First-principles data

We ran PET-OMAD-S+D3(BJ) (machine-learned potential) on a 2D sheet of NiO2 (bilayer, one layer rotated by 180°, O directly above O) and found that its bilayer binding energy is 0.326 J m-2. When ordered Y3Zn0.5Cd0.5N [P4/mmm] (1/1 superlattice) is calculated with PBEsol, the near-Fermi-level density of states (DOS, window half-width ≈ 0.4 eV) is 0.915 states/eV per atom. We ran r2SCAN+rVV10 on CrHfC2 [I4_1/amd] (remark: doubtful) and found that its volume per atom is 10.8 Å³/atom. We ran r²SCAN on Ti4Ir [I4/m] and found that its density ρ is 7.948 g/cm³, its avg. NN distance rNN is 2.667 Å, its a-axis length is 7.203 Å, its c lattice constant is 3.090 Å and its average distance between Ir and its 8 nearest neighbours is 2.667 Å. We ran HSE06 on ordered Sr0.5Ca0.5GeN [P4mm] (1/1 superlattice) and found that its calculated band gap is 0.00 eV. When B2AsP [P-4m2] (2 + 2 superlattice) is calculated with PBEsol, the orientationally averaged effective hole mass (harmonic average) is 0.254 m_e and the median energy of optical excitations is 5.716 eV. We ran r²SCAN on AuNiO2 [R-3m] and found that its near-Fermi-level density of states (DOS, window half-width ≈ 0.4 eV) is 0.450 states/eV per atom, its spin polarization near EF is 67.15 % and its largest local magnetic moment (spin contribution) is 1.131 μ_B. When GeInBiSe [P3m1] is calculated with MACE-MPA-0+D3(BJ) (machine-learned potential), the Hill-averaged shear modulus GH is 11.46 GPa, the polycrystalline Young's modulus (Hill) is 31.19 GPa, the C11 is 58.59 GPa, the C12 is 29.11 GPa, the C13 is 30.94 GPa and the C33 is 41.30 GPa.